DFT results

[vdW-DF-cx] Ba2SrHf3O9 in Cmmm (remark: doubtful: it includes the strain energy of another functional's geometry): E_f = -3.65 eV/atom
[DFT (PBE)] In2ScAlO6 in P-6m2: E_f = -2.32 eV/atom